hydrogen-terminated Si(001) 2×1 surface, those unreacted Si-H bonds that were held in place (14 per cell) around the step H* + H* → H2(g) (with one atom from each of two neighbouring top atoms that aren't dimerised (GeH-H and GeH-H); each site atom also has an outer H), 2.4 nm² cell
functional: finite-field PBEsol
remark: not checked against measurements; each bond is taken as a local mode
summed IR stretch intensity (before the step, E ⊥ surface): 180 km/mol

fluorinated In2O3(111) surface of the bixbyite phase at a F coverage of 3.4 nm⁻², reaction In(CH3COO)2* + F* + CH3COOH(g) → In(CH3COO)3* + HF(g) at a top In atom (originally bonded to 3 O and 3 F), 1.78 nm² cell
functional: rev-vdW-DF2//r²SCAN+rVV10
remark: not checked against measurements; a state may be metastable
ligand uptake energy (negative = exothermic): -0.02 eV

*PH3 → *PH2 + *H on Ni2Al3(10-11) (Al-terminated)
functional: RPBE//rev-vdW-DF2
activation energy from the adsorbed reactant: 0.36 eV
ETS − E(gas-phase reactant): 0.00 eV

amorphous phase of In-Ga-Zn-O with 2:3:1 cation stoichiometry, O atom (bonded to 1 In and 2 Ga at 1.86 to 2.11 Å), defect-free, quenched sample 7
functional: r²SCAN with semicore states
remark: such values missed their lab check; a learned potential made the glass
¹⁷O C_Q: 4.02 MHz

4H-SiC (P63mc) with Pb on 1.56% of the C sites (7.6×10²⁰ cm⁻³), periodic array of neutral dopants, site beside 4 Si (hexagonal), at the undoped r2SCAN lattice, site symmetry 3m, no spin-orbit coupling
functional: DFT (r2SCAN)
remark: not checked against measurements; another form is close in energy, and other methods may prefer it
ΔE of the lowest split CBM level (doped minus undoped): -0.210 eV
spectral weight carried by the lowest level arising from the conduction-band-edge splitting: 25 %
shift with doping of the next-to-lowest level of the split conduction band minimum (CBM): 0.039 eV
spectral weight of the second-lowest sublevel of the split CBM: 70 %

alpha-quartz silica, oxygen divacancy (V_O–V_O), net spin 1 μB at charge +1 and 0 μB at charge 0, in a metastable form at charge 0
functional: HISS
remark: one charge is never the lowest (negative U); such values missed their lab check
vertical optical emission energy, conduction band to defect, charge +1 before capture: 1.54 eV
vertical photoionisation energy for electron release from charge state 0: 4.26 eV
vertical photoluminescence energy for hole capture at charge 0: 4.71 eV
vertical valence-band-to-defect transition energy, initial charge +1: 7.44 eV

Al(N(CH3)2)Cl adspecies on (110)-oriented RuAl ending in a mixed Al/Ru layer
functional: rev-vdW-DF2
net atoms-in-molecules (AIM) charge of the adsorbate: 0.55 e
change in work function due to adsorption of one adsorbate per 1.01 nm²: 0.01 eV
highest harmonic wavenumber of the adsorbate: 2986 cm⁻¹

bare TiN(100), ordered monolayer of the carboxylic acid C12H25NO2 (R-COOH → RCOO* + ½ H2, R = 11-aminoundecyl), 3.74 molecules per nm², 1 per cell
functional: optB88-vdW on rev-vdW-DF2 geometries
remark: not checked against measurements
grafting energy per molecule from the vapour onto the ungrafted surface (favourable when negative): -3.80 eV

the reaction CH3C(CH2)(CH3)NH2* → CH3C(CH)(CH3)NH2* + H* on Co(0001)
functional: rev-vdW-DF2
remark: this method missed its lab check
activation energy from the adsorbed reactant: 0.39 eV

the product complex of the gas-phase ligand exchange PtH(CH3)2Cp + AlH3 → PtH2(CH3)Cp + AlH2(CH3), singlet
functional: ωB97X-D3(BJ)
Al-C internuclear distance for the bond formed in going from reactants to products: 1.97 Å
Mayer bond order for the aluminum–carbon bond established in the course of the reaction: 1.07

AlCl3 on the Al-terminated (110) surface of γ-TiAl bearing 6.6 I atoms per nm², 1.37 nm² cell
functional: rev-vdW-DF2
remark: this method missed its lab check on clean surfaces; the surface itself rearranges; may include a further rebuilding of the surface
ΔE_ads (negative for stable adsorption): -0.80 eV

CF2C(O)O adsorbed on Ir(100)
functional: r²SCAN+rVV10//rev-vdW-DF2
remark: the same calculation in rev-vdW-DF2 missed its lab check
ΔE_form (ref. H2O(g), CH4(g), HF(g), H2(g)): 3.69 eV

beta-Ga2O3 in C2/m, N on O's site next to S on O's site, in its lowest form at each charge
functional: hybrid DFT (HSE06)
remark: not checked against measurements
lowest eigenvalue of the elastic dipole tensor in charge state +3, with the Fermi level at the VBM (positive for lattice expansion): 6.7 eV
intermediate principal value of the force dipole tensor (elastic dipole, positive for dilation of the crystal) in the +3 charge state, EF at the valence band top: 16.4 eV
largest principal value of the elastic dipole tensor in charge state +3 with the Fermi level at the VBM (positive for lattice expansion): 30.1 eV

TiBr4* + H* → TiBr3* + HBr* on Al-terminated Al3Ti(110) with a H precoverage of 17.1 per nm², 1.4 nm² cell
functional: rev-vdW-DF2
remark: this method missed its lab check on clean surfaces' barriers; the barrier may be too high, as the path starts above the reactants' lowest state; the layer rearranges into a higher form than its reference, and a lower one may exist; the search may have missed a lower arrangement of the layer
Ea relative to separately adsorbed reactants: 2.48 eV

Ir_1 on Ag(100)
functional: transition-state theory on r²SCAN+rVV10
remark: this method missed its lab check on barriers; functionals disagree on its spin; the prefactor is assumed, and may be tenfold off
Γex per path for adatom exchange with a surface atom at 25 °C: 950000 s⁻¹
Γex per path for adatom exchange with a surface atom at 100 °C: 2e+07 s⁻¹
Γex per path for adatom exchange with a surface atom at 250 °C: 6.2e+08 s⁻¹
Γex per path for adatom exchange with a surface atom at 400 °C: 4.2e+09 s⁻¹

single interstitial Rh atom in a-Si4O5N2, mean over cells' lowest sites
functional: PBEsol on r²SCAN geometries
remark: not checked against measurements; a learned potential made the glass; this method may prefer other sites
(+/0) defect level above the top of the valence band: 1.31 eV

TaSi2 in P6222, Os migration by the vacancy mechanism, on Ta's site, paired with a vacancy of Ta
functional: RPBE on r²SCAN geometries
remark: not checked against measurements; an upper bound; activation energies built on it missed their lab check
3D migration barrier: 5.60 eV
highest saddle-point energy for solute jumps, relative to the most stable solute–vacancy pair: 4.38 eV

wurtzite AlN with silicon substituted on 6.25% of cation sites and a compensating cation-vacancy concentration of 2.08% of cation sites, (0001) film at -1% biaxial strain, one quasi-random Al44Si3N48 cell, lowest unconstrained path found for polarization reversal in 48 formula units
functional: DFT (LDA)
remark: not checked against measurements
barrier height for polarization switching: 73.7 meV per formula unit

the reaction MoH(Cp)* → Mo(Cp)* + H* on Mo/Si-terminated tetragonal MoSi2(110)
functional: optB88-vdW//rev-vdW-DF2
remark: the same calculation in rev-vdW-DF2 missed its lab check; the top lies below the separated reactants or products
activation energy from the adsorbed reactant: 0.71 eV

Ba-doped Sr4Ti3O10 (Ruddlesden-Popper phase, 2 Sr replaced per 2 formula units), lowest arrangement found, stress-free, space group Cm, the ideal Ruddlesden-Popper cell's axes a ≤ b, single domain at 0 K and fixed strain
functional: r²SCAN+rVV10 with PBEsol's Born charges and ε∞
remark: this method missed its lab check; a very soft mode makes the permittivity uncertain along one axis; functionals disagree over twofold along one direction; functionals disagree on whether it's polar; the cell is polar, so this may be a frozen ferroelectric's response
Tr(ε_static)/3: 550
εs along a: 800
εb(0): 800
c-axis static κ: 42.4

an O vacancy with added 2 H near the interface of HfO2/SiO2 on Si0.75Ge0.25(001) strained to Si, 2.8 Å into the amorphous SiO2 from interface 1, the upper (001) face of Si0.75Ge0.25 against SiO2
functional: HISS
remark: one site in one model; not checked against measurements
final-minus-initial energy of the passivation reaction, exchanging atoms with molecular H2, at EF = Ev + Eg/2 of Si0.75Ge0.25: -2.56 eV

CH2CH2OH adsorbed on the MeCp-precovered Rh(111) surface (1.9 MeCp/nm²), 1.57 nm² cell
functional: RPBE//rev-vdW-DF2
remark: the same calculation in rev-vdW-DF2 missed its lab check on clean surfaces; the clean surface's cell may differ in width
adsorption energy relative to that on the clean surface (positive = destabilized): 0.30 eV

Co(CH2CHCH2)(CO)3* ⟶ Co(CH2CHCH2)(CO)2* + CO* on Co/Si-terminated CoSi(100) with a CH2CHCH2 areal density of 2.6 per nm², 1.56 nm² cell
functional: harmonic transition-state theory on r²SCAN+rVV10//rev-vdW-DF2
remark: the same calculation in rev-vdW-DF2 missed its lab check on clean surfaces' barriers; the barrier may be too high, as the path starts above the reactants' lowest state; any barrier to entering the layer is left out; the slab's lower magnetic state isn't used; may be too fast, as any rise to the separated fragments isn't counted
log10 of the reactive uptake coefficient at 300 °C, excluding site blocking by the layer: -0.1

amorphous indium zinc oxide with an atomic In:Zn ratio of 5:1, O atom (neighbours Zn at 1.88 Å (which has 4 O), In at 2.03 Å (5 O), In at 2.08 Å (5 O); 2.62 Å from the defect) at an O vacancy holding one H (charge +1; as H on metal; the missing O was bonded to 3 In; nearest metals In at 2.0 Å, In at 2.3 Å, In at 2.3 Å, Zn at 3.0 Å and In at 3.4 Å)
functional: DFT (r2SCAN)
remark: not checked against measurements; a learned potential made the glass; without the cell's charged background, about 0.2 eV higher per unit of positive charge; with the core hole its sign may differ
initial-state O 1s core-level binding energy shift relative to the O average in the defect-free film: -0.09 eV
defect-induced initial-state shift in the O 1s binding energy of the same atom: 0.59 eV